Calculated properties

α-aluminum oxide (R-3c), Mg-on-Al substitution next to an O vacancy defect, N↑ − N↓ equivalent to 1 μB at q = 0 and 0 μB at q = -1; DD-r²SCAN; mass-weighted atomic displacement between the relaxed 0 and -1 charge states 1.75 amu^½ Å; maximum displacement of any atom between the q = 0 and q = -1 geometries 0.22 Å
pristine (0001) facet of β-phase Si3N4, Si atom (bonded to 2 C and 2 N, and to N of the surface) of intact adsorbed SiMe2(NMe2)2, adsorbate coverage of 0.67 per nm²; r²SCAN+rVV10 (remark: the surface is metastable, as it has a lower form; at best metastable, as a reacted form is lower); length of the shortest silicon–carbon bond 1.87 Å; distance from Si to its farthest bonded C neighbor 1.89 Å; length of the shortest silicon–nitrogen bond 1.91 Å; distance from Si to its farthest bonded N neighbor 1.95 Å; Si(adsorbate)-N(surface) bond distance 2.16 Å; height z (z = 0 at the top heavy atom of the adsorbate-free surface) 2.1 Å
InGaZnO4 (P2/m), Sn on In's site next to W on In's site, with its cations ordered, on the In site with 6 O neighbours at a mean 2.19 Å and the In site with 6 O neighbours at a mean 2.19 Å, net spin 1 μB at charge +3 and 2 μB at charge +2, in a metastable form at charge +3; r2SCAN (remark: the pair isn't bound at some charges; such barriers missed their lab check, and real ones can be far lower); Eb,p (classical, CC diagram, q = +2 before capture) 0.10 eV
amorphous SiO2 with a surface OH density of 4.1 nm⁻², band of the Si-O stretch of OH bonded to Si (mixed with the bend of OH bonded to Si; motion of the slab's own bonds; the higher in wavenumber of 2 such; 2 modes per cell) at the reacting site before the step O-H* + (O)2MoCl3* → (O)3MoCl2* + HCl (earlier: MoCl5 binds at O-H and loses Cl as HCl, then the grafted group loses Cl as HCl to another O-H), in-plane cell area of 1.5 nm²; r²SCAN+rVV10 (remark: one small patch, and a learned potential made the glass); avg. bond length (stretching bonds) 1.629 Å